{"compound": "Sn4Ge3Si5", "space_group": "Pmm2", "system": "neutral Ge-on-Sn antisite (site 2 of 4), 24-atom cell, from the pure elements", "method": "hybrid DFT (HSE06)", "remark": "doubtful: it includes the strain energy of another functional's geometry", "defect formation energy [eV]": -0.24}
{"compound": "monoclinic Ga6Cu6Y", "space_group": "C2/m, No. 12", "system": "V(Ga)× (site 2 of 3), 26-atom cell, μ_i = μ_i(pure element)", "method": "r2SCAN+SOC", "remark": "doubtful: it includes the strain energy of another functional's geometry", "defect formation energy [eV]": 1.44}
{"compound": "β-silyl rubidium", "system": "V(H)× (site 2 of 2), 30-atom cell, μ_i = μ_i(pure element)", "method": "DFT (r2SCAN)", "defect formation energy [eV]": 1.09}
{"compound": "tetragonal AlGa5Y", "space_group": "P4/mmm, No. 123", "system": "Ga(i)×, 28-atom cell, μ_i = μ_i(pure element)", "method": "MACE-MPA-0 (machine-learned potential)", "defect formation energy [eV]": -0.21}
{"compound": "PtSn2S4Se2", "system": "V(S)× (site 2 of 4) in a sheet, 27-atom cell, μ_i = μ_i(pure element)", "method": "hybrid DFT (HSE06)", "defect formation energy [eV]": 1.86}
{"compound": "orthorhombic Ga2In2IrSr", "space_group": "Pmma, No. 51", "system": "Ir(i)×, 24-atom cell, μ_i = μ_i(pure element)", "method": "PET-MAD-S 1.6 (machine-learned potential)", "defect formation energy [eV]": 0.57}
{"compound": "monoclinic PbN3Cl", "space_group": "P2_1/m, No. 11", "system": "V(N)× (site 3 of 3), 40-atom cell, μ_i = μ_i(pure element)", "method": "DFT (r2SCAN)", "defect formation energy [eV]": 0.18}
{"compound": "rhombohedral MoNa3O3F3", "space_group": "R3, No. 146", "system": "He(i)×, 30-atom cell, μ_i = μ_i(pure element)", "method": "hybrid DFT (HSE06)", "defect formation energy [eV]": 0.42}
{"compound": "Sc3IrO", "space_group": "Cmcm", "system": "neutral O vacancy, 30-atom cell, from the pure elements", "method": "DFT (r2SCAN)", "defect formation energy [eV]": 6.55}
{"compound": "monoclinic Sn2PbMgTe4", "space_group": "P2/m, No. 10", "system": "Pb(Te)× (next to 1 Mg, 2 Pb and 3 Sn), 32-atom cell, μ_i = μ_i(pure element)", "method": "r2SCAN+rVV10", "remark": "doubtful: it includes the strain energy of another functional's geometry", "defect formation energy [eV]": 1.91}
{"compound": "orthorhombic Rh5W3", "space_group": "Amm2, No. 38", "system": "V(W)× (site 3 of 3), Rh-rich limit, 32-atom supercell", "method": "DFT (r2SCAN)", "defect formation energy [eV]": 1.73}
{"compound": "tetragonal Sn3AlLa12", "space_group": "P4/mmm, No. 123", "system": "Ne(i)×, 32-atom cell, μ_i = μ_i(pure element)", "method": "DFT-PBEsol", "remark": "doubtful", "defect formation energy [eV]": 3.10}
{"compound": "rhombohedral TaBiBa2O6", "space_group": "R-3, No. 148", "system": "O(i)×, 40-atom cell, μ_i = μ_i(pure element)", "method": "DFT-PBEsol", "defect formation energy [eV]": 0.63}
{"compound": "hexagonal Al2Fe6B", "space_group": "P-62m, No. 189", "system": "V(Fe)× (14-fold site), 27-atom cell, μ_i = μ_i(pure element)", "method": "hybrid DFT (HSE06)", "remark": "doubtful: it includes the strain energy of another functional's geometry", "defect formation energy [eV]": 1.88}
{"compound": "triclinic AgRhP2O8", "space_group": "P-1, No. 2", "system": "Ag(P)×, 36-atom cell, μ_i = μ_i(pure element)", "method": "DFT-PBEsol", "remark": "doubtful: it relaxed to a cell whose proportions differ from the given one's by over 8%", "defect formation energy [eV]": 9.65}
{"compound": "orthorhombic W6NbTa", "space_group": "Cmmm, No. 65", "system": "W(Ta)×, 32-atom cell, μ_i = μ_i(pure element)", "method": "PET-OMat-S (machine-learned potential)", "defect formation energy [eV]": 0.16}
{"compound": "tetragonal Ga4ZnIr", "space_group": "I4/mcm, No. 140", "system": "V(Ir)×, 24-atom cell, μ_i = μ_i(pure element)", "method": "DFT (LDA)", "remark": "doubtful: it includes the strain energy of another functional's geometry", "defect formation energy [eV]": 2.17}
{"compound": "hexagonal In2SrN2", "space_group": "P6_3/mmc, No. 194", "system": "In(Sr)×, 40-atom cell, μ_i = μ_i(pure element)", "method": "r2SCAN+D3(BJ)", "remark": "doubtful", "defect formation energy [eV]": 3.32}
{"compound": "La8Ir3PdAu4", "space_group": "R-3m", "system": "neutral Ir vacancy, 32-atom cell, from the pure elements", "method": "hybrid DFT (HSE06)", "remark": "doubtful: it includes the strain energy of another functional's geometry", "defect formation energy [eV]": 1.65}
{"compound": "TiCuAl4", "space_group": "I4/mmm", "system": "neutral Al-on-Cu antisite, 24-atom cell, from the pure elements", "method": "PET-OMat-S (machine-learned potential)", "defect formation energy [eV]": -0.50}
{"compound": "tetragonal Al9Sc2Mg", "space_group": "P4/mmm, No. 123", "system": "Mg(Sc)×, 48-atom cell, μ_i = μ_i(pure element)", "method": "OFR2", "remark": "doubtful: it includes the strain energy of another functional's geometry", "defect formation energy [eV]": 1.98}
{"compound": "monoclinic B4PAs2Sb", "space_group": "Cm, No. 8", "system": "V(B)× (next to 1 As, 2 P and 1 Sb), 48-atom cell, μ_i = μ_i(pure element)", "method": "r2SCAN+D4", "defect formation energy [eV]": 2.45}
{"compound": "rhombohedral silver bismuth ditelluride (AgBiTe2)", "space_group": "R-3m, No. 166", "system": "V(Te)×, 28-atom cell, μ_i = μ_i(pure element)", "method": "DFT (r2SCAN)", "defect formation energy [eV]": 1.77}
{"compound": "trigonal TaHf3Se8", "space_group": "P-3m1, No. 164", "system": "Ta(Hf)× (site 2 of 2), 36-atom cell, μ_i = μ_i(pure element)", "method": "DFT (LDA)", "remark": "doubtful: it includes the strain energy of another functional's geometry", "defect formation energy [eV]": 1.97}